CaAlGe₃ (R3̄m) | DFT (r2SCAN) | volume 22.4 Å³ per atom
BiGa₃O₆ (Pbca) | r²SCAN+rVV10 | formation energy -1.91 eV per atom